crystal & symmetry & system & functional & remark & result \\
\hline
HCOO coadsorbed with EtCp on Ru(0001) (EtCp preadsorbed at 1.3 nm⁻²) & - & 1.59 nm² cell & rev-vdW-DF2 & this method missed its lab check on clean surfaces & formation energy taking H2O(g), CH4(g) and H2(g) as reference states 0.59 eV \\
amorphous In-Ga-Zn-O (In:Ga:Zn = 3:1:1) & - & In atom (bonded to 6 O at 2.08 to 2.54 Å), defect-free, quenched sample 3 & LAK on r2SCAN geometries & such values missed their lab check, which had only other elements; a learned potential made the glass & ¹¹⁵In C_Q -204 MHz \\
insertion reaction TiI4 + SiH2 → Ti(SiH2I)I3 in the gas phase & - & - & ωB97X-D3(BJ) & - & product Ti-I distance for the bond that was broken 3.93 Å; Mayer bond order of the broken Ti-I bond in the product 0.07; length of the newly formed Ti–Si bond in the product 2.49 Å; Mayer's bond order for the new titanium-silicon bond in the reaction product 0.93; length of the newly formed Si–I bond in the product 2.43 Å; Mayer's bond order for the new silicon-iodine bond in the reaction product 1.11 \\
amorphous InGaZnO4 & - & O atom (bonded to 1 In, 2 Ga and 1 Zn; 2.85 Å from the defect) at interstitial H (charge -1; as H on metal; nearest metals Zn at 1.6 Å, Zn at 1.7 Å, Ga at 2.5 Å, Ga at 2.8 Å and In at 3.5 Å) & LAK on r2SCAN geometries & such values missed their lab check; a learned potential made the glass; usually not the lowest form at this charge; includes a lasting rearrangement of the glass & oxygen-17 quadrupolar coupling C_Q -2.97 MHz \\
the reaction CCHCHCHCCH2CH2CO* + O* → CCHCHCHCCHCH2CO* + OH* on Rh(211) & - & - & harmonic transition-state theory on r2SCAN+rVV10//rev-vdW-DF2 & the same calculation in rev-vdW-DF2 missed its lab check on barriers; the slab's lower magnetic state isn't used & lg(k_f/s⁻¹) at 200 °C, site-normalised, unit coverages 0.8; lg(k_f/s⁻¹) at 300 °C, site-normalised, unit coverages 2.7; lg(k_f/s⁻¹) at 400 °C, site-normalised, unit coverages 4.1; lg(k_rev/s⁻¹) at 300 °C, site-normalised, unit coverages -2.4 \\
amorphous In-Ga-Zn-O (In:Ga:Zn = 3:1:2) & - & Zn atom (bonded to 4 O; 2.43 Å from the defect) at an O vacancy (charge 0; the missing O was bonded to 1 In, 1 Ga and 2 Zn; nearest metals Ga at 1.7 Å, In at 1.9 Å, Zn at 2.4 Å, Zn at 2.9 Å and Zn at 2.9 Å) & HSE06 on r2SCAN geometries & such values missed their lab check; a learned potential made the glass; includes a lasting rearrangement of the glass & QCC C_Q for Zn-67 38.5 MHz \\
isolated Cr adatom on the clean, Ti-terminated TiN(111) surface & - & - & transition-state theory on rev-vdW-DF2 & the same calculation in r2SCAN+rVV10 missed its lab check on barriers; the program warned about an electronic state & single-path hopping rate in the most favorable direction at 25 °C 2e+10 s⁻¹; single-path hopping rate in the most favorable direction at 100 °C 5.1e+10 s⁻¹ \\
model SiOCH: methylated a-SiO2, 2.8 Si-CH3 nm⁻², 1.4 OH nm⁻² & - & reaction OH* + MeSH → SMe* + H2O (MeSH = methanethiol), 1.45 nm² cell, gas at 10 Pa & transition-state theory on ωB97M-V//r2SCAN+rVV10 & r2SCAN+rVV10 missed its lab check on sticking probabilities; one patch of a glass that a learned potential made; the slab may have a lower form; with estimated vibrations & log10 of the net rate per site in s⁻¹ at 150 °C, ignoring competing reactions -14.8; log10 of the net rate per site in s⁻¹ at 250 °C, ignoring competing reactions -12.0; log10 of the net rate per site in s⁻¹ at 350 °C, ignoring competing reactions -10.1; log10 of the net rate per site in s⁻¹ at 450 °C, ignoring competing reactions -8.7 \\
isolated Ca atom dissolved interstitially in a-C:H (H atomic fraction 36%) & - & charge 0, mean over cells' lowest sites & r2SCAN & the glass is a bond-switching model; charge or spin leaves the guest in some cells; an electronic state is unsure & net atomic charge of Ca from Bader analysis 1.40 e; total spin moment of the cell 0 μB \\
amorphous In-Ga-Zn-O (In:Ga:Zn = 5:1:3) & - & In atom (with a share of the trapped electrons; neighbours O at 2.11, 2.20, 2.20, 2.22 and 2.49 Å; nearest metal In at 2.84 Å; 2.12 Å from the defect) at an O vacancy (charge 0; the missing O was bonded to 3 In and 1 Ga; nearest metals In at 2.0 Å, In at 2.1 Å, In at 2.3 Å, Ga at 2.6 Å and In at 3.5 Å) & LAK ΔSCF on r2SCAN geometries & not checked against measurements; a learned potential made the glass; it may ionize in a larger cell & In 3d core-level binding energy shift relative to the In average in the defect-free film -0.40 eV \\
H/Si(110) (1 H on each first-layer Si) & - & reaction Si-H* + PH3 → Si-PH2* + H2, 1.25 nm² cell & HSE06-D3(BJ)//r2SCAN+rVV10 & r2SCAN+rVV10 missed its lab check on barriers & activation energy from the adsorbed state 2.20 eV; ΔE_TS (vs. separated reactants) 1.99 eV \\
alpha-AlF3 (01-12) slab with one surplus AlF3 formula unit on the surface & - & reaction Al* + F* + SiCl4(g) → AlCl* + SiFCl3(g) at the added Al atom (originally bonded to 5 F), 1.92 nm² cell & RPBE//r2SCAN+rVV10 & not checked against measurements & reaction energy ΔE for taking up the ligand -0.16 eV \\
gas-phase ion-pair formation e⁻ + Se(OH)(OEt) → Se(OH)⁻ + OEt⁺ (rearranged) + e⁻ & - & - & ωB97M-V//ωB97X-D3(BJ) & not checked against measurements & 0 K thermochemical threshold energy 6.92 eV \\
CaPtSi & P213 & r2SCAN structure & HSE06 + Boltzmann transport with a constant mean free path & the same calculation in r2SCAN missed its lab check & apparent charge-carrier density from the modulus of the mean Hall constant at 295 K 0.684 ×10²² cm⁻³; Hall mobility μ_H at 295 K per nanometer of mean free path 2.42 cm² V⁻¹ s⁻¹ \\
antipolar orthorhombic (Pbca) ZrO2 with Ti on 6.25% of the cation sites & - & clamped to the polar phase's (111) plane at +1% biaxial strain, in its own lowest orientation, one quasi-random Zr30Ti2O64 cell & r2SCAN+rVV10 & not checked against measurements & shortest edge length of the pseudo-cubic unit cell 5.041 Å; intermediate pseudo-cubic cell parameter 5.089 Å; largest of the three pseudocubic cell lengths 5.273 Å \\
an isolated pair of neutral Hg and Tl atoms & - & lowest electronic state found, relative to the separate atoms & scalar-relativistic MP2 & not checked against measurements; lacks spin-orbit coupling, which matters here & interaction potential at an internuclear distance of 1.2 Å 173.7 eV; interaction potential at an internuclear distance of 1.3 Å 114.7 eV; interaction potential at an internuclear distance of 1.4 Å 75.55 eV; interaction potential at an internuclear distance of 1.5 Å 49.96 eV; interaction potential at an internuclear distance of 1.6 Å 32.58 eV; interaction potential at an internuclear distance of 1.8 Å 13.66 eV \\